Q: What does HSE06 give for Mg substituting for Mn in Hf2Mn3Fe (R-3m) (1 in 12) (remark: doubtful: it includes the strain energy of another functional's geometry)?
A: The substitution energy is -0.2 eV.

Q: What does BEEF-vdW give for a Ni-on-Co substitution (Ni_Co) in Fe₂Co (P-3m1) (1 out of 9)?
A: The DOS within ~0.4 eV of EF is 0.794 states/eV per atom, the spin polarization P close to the Fermi level is -47.98 %, the total magnetic moment per cell is 60.74 μB and the maximum spin magnetic moment on a single atom is 2.552 μB.

Task: estimate the r2SCAN result for Ba₂PrSbO₆(10-10) surface (R-3) (t_film = 3.5 Å).
Answer: CBM depth below vacuum 2.3 eV

Task: estimate the HSE06 result for the (100) surface of TaW4Mo4 (I4/mmm) (18.9 Å film).
Answer: calculated energy band gap 0.0 eV

Q: What does HSE06 give for Hf₃Zr₂C₅(110) surface (I4/mmm) (t_film = 6.9 Å) (remark: doubtful: it includes the strain energy of another functional's geometry)?
A: The surface energy per unit area is 1.8 J m⁻².

Q: What does B3LYP give for Sb₄Te₃ (R-3m) (remark: doubtful)?
A: The calculated largest Eg near the Fermi energy is 0.600 eV and the calculated HOMO-LUMO energy gap ΔEHL is 0.600 eV.

Q: What does BEEF-vdW give for In₃Te(001) surface (Pnma) (t_film = 16.1 Å) (remark: doubtful)?
A: The DOS within ~0.2 eV of EF is 0.357 states/eV per atom.

Q: What does r2SCAN give for a neutral Al vacancy defect (Vac_Al) (site 5 of 6) in Ir₃RhAl₆ (P3m1) (30 atoms per supercell, pure elements as reference)?
A: The formation energy E_f is 3.3 eV.

Task: estimate the r2SCAN result for CsK₂AsO₄(100) surface (I-42m) (t_film = 6.4 Å).
Answer: valence band maximum below the vacuum level 4.3 eV

Q: What does HSEsol give for a Co-on-Ni substitution (Co_Ni) in MoNiAl₁₀ (R-3) (1 out of 4)?
A: The DOS within ~0.4 eV of EF is 0.377 states/eV per atom.

Task: estimate the HSE06 result for an I-on-Te substitution (I_Te) in Pd₇GaAs₂Te₂ (I4/mmm) (1 out of 4) (remark: doubtful).
Answer: substitution energy 0.6 eV

Task: estimate the r2SCAN+SOC result for ZrHfPd₂ (Cmmm).
Answer: average volume per atom 18 Å^3/atom

Task: estimate the HISS+SOC result for Y₂SbTe(110) surface (P4/mmm) (t_film = 9.2 Å) (remark: doubtful).
Answer: WF 3.1 eV

Task: estimate the r2SCAN+rVV10 result for a Hf-on-Nb substitution (Hf_Nb) (site 2 of 5) in Nb₅CrCN₅ (Pm) (1 out of 10) (remark: not the ground state; doubtful).
Answer: total magnetic moment per cell 5.812 μB

Task: estimate the r2SCAN+SOC result for a K-on-Sr substitution (K_Sr) (next to 12 Al, 3 Ca and 1 Sr) in Sr₃CaAl₈ (R3m) (1 out of 12) (remark: doubtful).
Answer: substitution energy 1.4 eV

Q: What does PBEsol+D3(BJ) give for Zn substituting for In in KInO2 (R-3m) (1 in 7)?
A: The calculated largest Eg near the Fermi energy is 2.148 eV and the calculated HOMO-LUMO energy gap ΔEHL is 0.000 eV.

Q: What does r2SCAN+D3(BJ) give for Mg₂Zn₃SSe₄(100) surface (Imm2) (t_film = 8.0 Å)?
A: The CBM depth below vacuum is 3.4 eV.

Q: What does r2SCAN give for RbCaCl₃(101) surface (P4/mbm) (t_film = 8.7 Å)?
A: The CBM depth below vacuum is 1.9 eV.

Task: estimate the AM05 result for an Au-on-Co substitution (Au_Co) in Co₂ZrSi₂ (I4/mmm) (1 out of 10) (remark: doubtful: it includes the strain energy of another functional's geometry).
Answer: substitution energy 1.6 eV

Task: estimate the HISS result for In₃Se₄(010) surface (C2/m) (t_film = 9.9 Å) (remark: doubtful: a missing or small moment may come from starting with too little spin, or none).
Answer: DOS within ~0.2 eV of EF 0.077 states/eV per atom

Q: What does PBEsol give for a neutral Sr vacancy in Sr2RuRhGe2 (P-4m2) (24-atom cell, from the pure elements)?
A: The formation energy E_f is 2.1 eV.

Task: estimate the HSE06 result for a Zn-on-Ga substitution (Zn_Ga) in Zr₅Co₂Ga (I4/mcm) (1 out of 4).
Answer: substitution energy 1.1 eV

Task: estimate the r2SCAN+SOC result for YPdAuIn (F-43m).
Answer: DOS within ~0.4 eV of EF 0.461 states/eV per atom

Q: What does evGW@r2SCAN give for Hg substituting for Cd (next to 1 S and 3 Se) in Mg2Cd2S3Se (P3m1) (1 in 8)?
A: The calculated largest Eg near the Fermi energy is 2.435 eV and the calculated HOMO-LUMO energy gap ΔEHL is 2.435 eV.

Task: estimate the PBEsol result for a Hf-on-Cu substitution (Hf_Cu) in La₂Cu₂O₅ (Pbam) (1 out of 8).
Answer: substitution energy -6.3 eV

Task: estimate the OFR2 result for Hf substituting for Zr in ZrMoSi4C6 (Pmm2) (1 in 4) (remark: doubtful: it includes the strain energy of another functional's geometry).
Answer: substitution energy -0.2 eV

Q: What does r2SCAN give for neutral antisite vanadium on the Hf sublattice in HfTi₂VN₄ (P4mm) (32 atoms/cell)?
A: The average outward breathing displacement of the defect's nearest neighbours is -0.025 angstrom and the largest displacement magnitude among host-lattice atoms is 0.099 angstrom.

Task: estimate the HSE06 result for a Te-on-S substitution (Te_S) (site 2 of 2) in SrB₂S₄ (P2/m) (1 out of 16).
Answer: substitution energy 1.6 eV

Task: estimate the LDA result for a two-dimensional (2D) nanosheet of Ge₆SnTe₈ (R-3) (2L).
Answer: CBM depth below vacuum 5.2 eV

Task: estimate the HSE06+D3 result for a sheet of AlAsSiS (P3m1) (3 layers).
Answer: electron effective mass m* 0.67 mₑ

Q: What does HSE06 give for Ba₂GaNbO₆ (P4/mmm)?
A: The calculated largest Eg near the Fermi energy is 1.937 eV and the calculated HOMO-LUMO energy gap ΔEHL is 1.937 eV.

Q: What does rVV10 give for a two-dimensional (2D) nanosheet of Hf₃Te₂ (I4/mmm) (2L)?
A: The calculated energy band gap is 0.0 eV.